| Crystal | Symmetry | Method | Result |
|---|---|---|---|
| Hf₄InAl intermetallic | P6̄m2, No. 187 | DFT-r2SCAN | formation energy from the elements -0.23 eV atom⁻¹ |
| NbVPt₈ intermetallic | Cmmm, No. 65 | DFT-PBEsol | average volume per atom 15.0 A^3/atom |